Computed values

Cu3AsTe4 (P-43m) (at 0.5 GPa) was studied in DFT (PBEsol), where its frequency of the lowest Γ-point optical mode (negative values denote imaginary frequencies) equals 42.57 cm-1.